| Compound | Case | Theory | Remark | Result |
|---|---|---|---|---|
| OH-terminated amorphous TiO2 (4.1 OH nm⁻²) | reaction [C5H5N]H* + HfCl4 → [C5H5N]HfCl3* + HCl at a full inhibitor layer of pyridine (bound by pyridine + H* → C5H6N*; 1.4 per nm²), less one molecule per cell,, at a gas pressure of 10 Pa, in a 1.46 nm² simulation cell | transition-state theory on optB88-vdW//r²SCAN+rVV10 | not checked against measurements; one patch of a glass that a learned potential made; with estimated vibrations | log10 of the net rate per site in s⁻¹, ignoring competing reactions (150 °C) -19.3; log10 of the net rate per site in s⁻¹, ignoring competing reactions (250 °C) -13.1; log10 of the net rate per site in s⁻¹, ignoring competing reactions (350 °C) -8.9 |
| beta-N4Si3 | Zn_Si defect, charge 0, spin 1, about Cs symmetry, nucleus: Si with 4 N at 1.72 to 1.75 Å, 1.75 Å from the atom with the most spin, mean of 2 alike | HSE06 | - | net spin on the atom (in its Voronoi cell) 0.003 electrons; net s spin on the atom (in its PAW sphere) -0.003 electrons; net p spin on the atom (in its PAW sphere) -0.007 electrons; net d spin on the atom (in its PAW sphere) 0.007 electrons |
| gaseous W(vinyl)F5 | name: pentafluoro(vinyl)tungsten | PBE0-D3(BJ)//ωB97X-D3(BJ) | not checked against measurements | vertical ionization energy 10.95 eV; adiabatic ionization energy (the cation is rearranged) 9.26 eV; vertical electron affinity 2.46 eV; adiabatic electron affinity 2.88 eV; anion vertical detachment energy 3.31 eV |
| OH-terminated amorphous HfO2 (6.7 OH nm⁻²) | H2O adsorbed on a full inhibitor layer of ethanethiol (bound by EtSH + OH* → C2H5S* + H2O; 3.3 per nm²), slab cell with a surface area of 1.19 nm² | optB88-vdW//r²SCAN+rVV10 | r2SCAN+rVV10 missed its lab check on layers' densities and losses; one patch of a glass that a learned potential made; the reference surface relaxed to a lower form | molecular adsorption energy (negative if bound) -0.67 eV |
| cyclo[CH2CH2CH2CH2CH2CH]* → cyclo[CH2CH2CH2CH2CHCH]* + H* on Ni(111) | - | optB88-vdW//rev-vdW-DF2 | not checked against measurements | reaction energy (each species adsorbed separately) -0.22 eV |
| (101) surface of α-cristobalite SiO2 with a single-silanol density of 4.9 nm⁻² | surface O atom (bonded to H and Si, and to Al of the adsorbate; donating an H bond to O; 0.1 Å below the adsorbate-free surface's top heavy atom) beside the adsorbed product of the step O-SiMe3* + AlMe3 → O-AlMe2* + SiMe4 (earlier: SiMe3(NMe2) binds at O-H and loses NMe2 as HNMe2), adsorption density 0.61 nm⁻² | r²SCAN on r²SCAN+rVV10 geometries | the product may have lower forms | Bader charge of O (ground state) -1.53 e; Bader charge of O (with the core hole, counting its charge) -0.93 e |
| gas-phase OH⁺ formation via e⁻ + AcOH → CH3CO + OH⁺ + 2e⁻ | parent molecule: acetic acid | B2GP-PLYP-D3(BJ)//ωB97X-D3(BJ) | this method's mean absolute error is over its lab check's limit | thermochemical threshold energy at 0 K 17.49 eV |
| gas-phase ion-pair process e⁻ + BH(OH)2 → BH(OH)⁺ + OH⁻ + e⁻ | - | B2GP-PLYP-D3(BJ)//ωB97X-D3(BJ) | not checked against measurements | thermochemical threshold energy at 0 K 11.49 eV |
| ring opening of adsorbed cyclo[CCHCHCHCH] to adsorbed CHCHCHCHC on the mixed N/Ti-terminated TiN(100) surface | - | rev-vdW-DF2 | not checked against measurements | reaction energy (each species adsorbed separately) 1.48 eV |
| Sn(NMe2)4 adsorbed on bare amorphous InGaZnO4 | not dissociated, surface concentration 0.86E14 cm-2 | ωB97M-V//r²SCAN+rVV10 | not checked against measurements; one small patch, and a learned potential made the glass | adsorption energy (negative if bound) -3.93 eV |
| N migration (inward) at tetragonal MoSi2(112) (Si termination) | initial state: most stable surface site, final state: most stable subsurface site down to 2.15 Å, moving atom: the most weakly adsorbed of 4 N per cell (4.8 nm⁻²), others remain adsorbed | BEEF-vdW on rescaled rev-vdW-DF2 geometries | not checked against measurements | overall barrier (without zero-point energy) 2.02 eV |
| wz-AlN with a cation-site In concentration of 33.3% | 0 GPa, Al32In16N48 quasirandom supercell, single configuration, one polar domain | LDA | not checked against measurements | piezoelectric constant e33 1.35 C/m²; piezoelectric constant e31 -0.63 C/m²; piezoelectric constant e15 -0.42 C/m²; piezoelectric constant e31,f of a clamped film -1.07 C/m² |
| otherwise H-covered Si(001)-2×1 | reaction SiHCl3(g) → SiHCl2* + Cl* (dissociative adsorption; SiHCl2 goes to the Si atom and Cl to the Sb atom) at the two atoms of one dimer (bare Si and bare Sb), 2.36 nm² cell | RPBE//r²SCAN+rVV10 | not checked against measurements; other bonds change too; the surface rearranged as it relaxed | reaction energy (from the separated reactants to the product) 0.66 eV |
| NH* + O* → OH* + N* on Ru(0001) | - | harmonic transition-state theory on r²SCAN+rVV10//rev-vdW-DF2 | the same calculation in rev-vdW-DF2 missed its lab check on barriers | log10 of the forward rate constant in s⁻¹ (200 °C, per site at unit coverages) -4.9; log10 of the forward rate constant in s⁻¹ (300 °C, per site at unit coverages) -1.7; log10 of the forward rate constant in s⁻¹ (400 °C, per site at unit coverages) 0.5; log10 of the backward rate constant in s⁻¹ (300 °C, per site at unit coverages) 2.5 |
| cubic In2O3 | O_i-O_i complex, minimum-energy configuration at every charge state | DD-r²SCAN | not checked against measurements | relaxation volume (charge -2, Fermi level at the valence band top) 17.4 Å³; relaxation volume (charge -2, Fermi level at the conduction band bottom) 6.0 Å³; slope of the formation energy with tensile biaxial strain in the (001) plane (charge -2, Fermi level at the valence band top, minimum over orientations) -214 meV/%; slope of the formation energy with tensile biaxial strain in the (001) plane (charge -2, Fermi level at the valence band top, maximum over orientations) -175 meV/%; slope of the formation energy with tensile strain under uniaxial stress along [110] (charge -2, Fermi level at the valence band top, minimum over orientations) -87 meV/%; slope of the formation energy with tensile strain under uniaxial stress along [110] (charge -2, Fermi level at the valence band top, maximum over orientations) -34 meV/% |
| reaction Ni(Me-amd)2* + H* → Ni(Me-amd)* + HMe-amd* on Si-terminated NiSi2(111) | HMe-amd: N,N'-dimethylacetamidine, Me-amd: N,N'-dimethylacetamidinate | rev-vdW-DF2 | the saddle is only one stage's, and another may be higher; DFT didn't follow the whole path | Ni-N distance in the transition state (breaking bond) 1.93 Å; N-H distance in the transition state (forming bond) 1.51 Å; magnitude of the transition state's imaginary frequency (rigid slab) 957 cm-1; net Bader charge on the adsorbate in the transition state -1.38 e; zero-point correction to the forward barrier -0.07 eV |